Compound, Space group, System, Method, Remark, Result
CsCl-type LiPb, -, "nickel-for-lithium substitution, with 12.5% nickel", DFT-r2SCAN, doubtful, N(E) within ~0.4 eV of E_F 0.418 states/eV per atom
barium molybdate (BaMoO4), C2/c, "iridium-for-molybdenum substitution, substituted fraction x = 1/4", DFT-r2SCAN, -, reflectance at 589 nm 13.28 %; real part of the complex refractive index at 589 nm 2.147; extinction coefficient k at 589 nm 0.000; real part of the complex refractive index at 193 nm 2.104; extinction coefficient k at 193 nm 0.662
ordered Mg0.5Cd0.25Zn0.25Se(100) surface, I-42m, 11.8 Å thick film, HISS, -, calculated electronic band gap 1.8 eV
niobium digermanide (NbGe2), P3212, "silver-for-germanium substitution, substituted fraction x = 1/18", DFT-r2SCAN, -, N(E) within ~0.4 eV of E_F 0.324 states/eV per atom
Cs2CeI6, Fm-3m, "(111) surface, 13.6 Å film", DFT-PBEsol, -, average nearest-neighbor distance 3.215 Å; slab thickness between the outermost nuclei 10.23 Å; shortest interatomic distance 2.978 Å
Mg3IrAu2, P4/mmm, "(110) surface, 6.6 Å film", DFT-HSE06, doubtful, N(E) within ~0.2 eV of E_F 0.261 states/eV per atom
Hf2GaC, R-3m, -, DFT-HSE06, -, calculated electronic band gap 0.0 eV
Cu5Si, Cm, "neutral Si-on-Cu antisite (site 3 of 5), 36-atom cell, Cu-rich", DFT-r2SCAN, -, defect formation enthalpy ΔH_f 0.4 eV